Calculations on NiCrO4 [Cmcm] with r2SCAN+U yield an E_form of -1.56 eV per atom.

With r2SCAN+rVV10, we obtain for tantalum carbide [P63/mmc] an E_form of -0.69 eV per atom. Experimentally, TaC (Fm-3m) has a formation enthalpy of -35 kcal/mol, or -0.759 eV/atom (298 K).

With r2SCAN+U, we obtain for MgFeScO4 [P4122] an E_form of -2.86 eV per atom.

Calculations on Zr3TaO3NS4 [P21] with r2SCAN meta-GGA yield an E_form of -2.37 eV per atom.

Calculations on BaZnSbP [P4/nmm] with rev-vdW-DF2 yield an E_form of -0.72 eV per atom.

Calculations on AgSi2As3 [Cc] with r2SCAN meta-GGA yield an E_form of -0.02 eV per atom.

Calculations on SrGe2O5 [C2/c] with r2SCAN meta-GGA yield an E_form of -2.25 eV per atom.

Calculations on MnNi4Be3 [P4/mmm] with r2SCAN meta-GGA yield an E_form of -0.41 eV per atom.

Calculations on BaRh3Ga2 [P6/mmm] with r2SCAN meta-GGA yield an E_form of -0.67 eV per atom.

With r2SCAN meta-GGA, we obtain for V3Ru5CuGe [R3m] an E_form of -0.34 eV per atom.

Calculations on lutetium pyrosilicate [P21/c] with HSE06 hybrid DFT yield an E_form of -3.35 eV per atom.

Calculations on bismuth oxide [Pbca] with r2SCAN+rVV10 yield an E_form of -1.32 eV per atom. In the lab, Bi2O3 (P21/c) shows a formation enthalpy of -137.1 kcal/mol (291 K).

Calculations on IrV3O8 [Imm2] with r2SCAN meta-GGA yield an E_form of -2.19 eV per atom.

Calculations on Si2TeS [Cc] with r2SCAN+rVV10 yield an E_form of -0.25 eV per atom.

With r2SCAN meta-GGA, we obtain for Au4Cd3Zn [Im-3m] an E_form of -0.18 eV per atom.

With r2SCAN meta-GGA, we obtain for scandium niobate [P-421m] (without spin polarization) an E_form of -3.33 eV per atom.

With HSE06 hybrid DFT, we obtain for ZnPt2S3 [I-4m2] an E_form of -0.68 eV per atom.

With r2SCAN meta-GGA, we obtain for Ho6WN6F6 [R-3] an E_form of -2.71 eV per atom.

Calculations on Hf2B2N [P-6m2] with r2SCAN meta-GGA yield an E_form of -1.34 eV per atom.

With r2SCAN meta-GGA, we obtain for Bi2Te [P-3m1] an E_form of -0.15 eV per atom.

Calculations on V2RuSi [F-43m] with r2SCAN meta-GGA yield an E_form of -0.55 eV per atom.

With r2SCAN meta-GGA, we obtain for ErPd5As [P4/mmm] an E_form of -0.77 eV per atom.

With r2SCAN+rVV10, we obtain for In4Te2S [R-3m] an E_form of -0.38 eV per atom.

With r2SCAN+rVV10, we obtain for Y2HfS5 [Pnma] an E_form of -2.21 eV per atom.